{"formula": "magnesium mercury oxide (Mg4HgO5)", "sg": "I4/m, No. 87", "xc": "GGA-PBEsol", "remark": "doubtful", "direction-averaged hole mass m_h (harmonic mean) [m0]": 1.834}
{"formula": "Pb4SnS3Se2", "sg": "I4mm", "xc": "r2SCAN meta-GGA", "remark": "doubtful: the gap is so narrow that the bands may be inverted", "direction-averaged hole mass m_h (harmonic mean) [m0]": 0.195}
{"formula": "PbHgSTe", "sg": "Cm", "xc": "r2SCAN meta-GGA", "direction-averaged hole mass m_h (harmonic mean) [m0]": 0.826}
{"formula": "indium aluminum gallium antimonide (InAlGa2Sb4)", "sg": "I-4, No. 82", "xc": "r2SCAN meta-GGA", "direction-averaged hole mass m_h (harmonic mean) [m0]": 0.097, "maximum zone-centre vibrational frequency of the computational cell [1/cm]": 301.0, "ΔH_mix relative to InAl3Sb4 (I-42m) and InGa3Sb4 (I-42m) [meV atom⁻¹]": 1.470}
{"formula": "Ga5Al2As4Sb3", "sg": "R3m", "xc": "HSE06 hybrid DFT", "remark": "doubtful: the gap is so narrow that the bands may be inverted", "direction-averaged hole mass m_h (harmonic mean) [m0]": 0.146}
{"formula": "Au2SiS3", "sg": "Cmc21, No. 36", "xc": "SCAN+rVV10", "direction-averaged hole mass m_h (harmonic mean) [m0]": 0.575}
{"formula": "Na2AsH", "sg": "I4mm, No. 107", "xc": "DFT-LDA", "direction-averaged hole mass m_h (harmonic mean) [m0]": 0.311}
{"formula": "HfSn2SSe5", "sg": "P3m1, No. 156", "xc": "mBEEF", "direction-averaged hole mass m_h (harmonic mean) [m0]": 0.565}
{"formula": "Ca4H5F3", "sg": "P-43m, No. 215", "xc": "DFT-LDA", "direction-averaged hole mass m_h (harmonic mean) [m0]": 1.217, "Hill-averaged shear modulus G_H [GPa]": 40.54, "Young's modulus (Voigt–Reuss–Hill average) [GPa]": 101.3, "maximum zone-centre vibrational frequency of the computational cell [1/cm]": 1049, "ΔH_mix relative to CaF2 (Fm-3m) and CaH2 (Fm-3m) [meV atom⁻¹]": 2.850, "Poisson's ratio (Voigt–Reuss–Hill average)": 0.250}
{"formula": "GaAl6BN8", "sg": "P-4m2, No. 115", "xc": "TM", "remark": "doubtful", "direction-averaged hole mass m_h (harmonic mean) [m0]": 0.642}
{"formula": "Sc3In3BN7", "sg": "R3m", "xc": "DFT-LDA", "direction-averaged hole mass m_h (harmonic mean) [m0]": 0.473}
{"formula": "Ca3ZnO4", "sg": "Pm-3m", "xc": "DFT-LDA", "direction-averaged hole mass m_h (harmonic mean) [m0]": 1.018, "Hill-averaged shear modulus G_H [GPa]": 85.95, "Young's modulus (Voigt–Reuss–Hill average) [GPa]": 213.6, "maximum zone-centre vibrational frequency of the computational cell [1/cm]": 429.9, "Poisson's ratio (Voigt–Reuss–Hill average)": 0.243, "longitudinal sound velocity v_l (polycrystalline) [km/s]": 7.731}
{"formula": "BeCd4S2Se3", "sg": "Imm2, No. 44", "xc": "GGA-PBEsol", "direction-averaged hole mass m_h (harmonic mean) [m0]": 0.237}
{"formula": "Rb2SBr4", "sg": "I4/mmm", "xc": "r²SCAN+SOC", "remark": "doubtful", "direction-averaged hole mass m_h (harmonic mean) [m0]": 6.992}
{"formula": "Li3GaP2O8", "sg": "C2/m, No. 12", "xc": "GGA-PBEsol", "direction-averaged hole mass m_h (harmonic mean) [m0]": 1.869, "Hill-averaged shear modulus G_H [GPa]": 55.87, "Young's modulus (Voigt–Reuss–Hill average) [GPa]": 141.7, "Poisson's ratio (Voigt–Reuss–Hill average)": 0.268, "longitudinal sound velocity v_l (polycrystalline) [km/s]": 7.080}
{"formula": "BaSrMgSb2", "sg": "Cmc21", "xc": "r2SCAN meta-GGA", "direction-averaged hole mass m_h (harmonic mean) [m0]": 0.388}
{"formula": "Sn2Ge3SSe4", "sg": "R3m, No. 160", "xc": "vdW-DF2", "remark": "doubtful: it relaxed to a cell whose proportions differ from the given one's by over 8%", "direction-averaged hole mass m_h (harmonic mean) [m0]": 0.842}
{"formula": "ZnCd4S4Te", "sg": "I-4, No. 82", "xc": "GGA-PBEsol", "direction-averaged hole mass m_h (harmonic mean) [m0]": 0.261, "Hill-averaged shear modulus G_H [GPa]": 18.98, "Young's modulus (Voigt–Reuss–Hill average) [GPa]": 51.43, "C11 [GPa]": 80.01, "C12 [GPa]": 45.31}
{"formula": "magnesium cadmium mercury selenide (Mg2Cd3HgSe6)", "sg": "P3m1, No. 156", "xc": "r2SCAN meta-GGA", "direction-averaged hole mass m_h (harmonic mean) [m0]": 0.289}
{"formula": "RbSbTe2", "sg": "R-3m", "xc": "r2SCAN meta-GGA", "remark": "doubtful", "direction-averaged hole mass m_h (harmonic mean) [m0]": 0.966}
{"formula": "Ga2In2Te5Se", "sg": "Cm, No. 8", "xc": "r²SCAN+D4+SOC", "direction-averaged hole mass m_h (harmonic mean) [m0]": 0.567}
{"formula": "Be2Ge2P3Sb", "sg": "C2, No. 5", "xc": "LAK", "direction-averaged hole mass m_h (harmonic mean) [m0]": 0.225}
{"formula": "rock-salt CsF", "sg": "Fm-3m", "xc": "WC", "direction-averaged hole mass m_h (harmonic mean) [m0]": 1.869}
{"formula": "HfTiSn2C4", "sg": "P3m1", "xc": "GGA-PBEsol", "direction-averaged hole mass m_h (harmonic mean) [m0]": 0.502, "Hill-averaged shear modulus G_H [GPa]": 56.95, "Young's modulus (Voigt–Reuss–Hill average) [GPa]": 151.3, "C11 [GPa]": 251.6, "C12 [GPa]": 111.5}